DFT results

melt-quenched amorphous hafnium barium silicon lanthanum oxynitride (Ba/(Hf+Ba+Si+La) = 0.24, Si/(Hf+Ba+Si+La) = 0.18, La/(Hf+Ba+Si+La) = 0.08, N/(N+O) = 0.42)
functional: r2SCAN with HSE06's shift
remark: a learned potential made the glass
theoretical Tauc gap: 3.41 eV
refractive index (633 nm): 2.156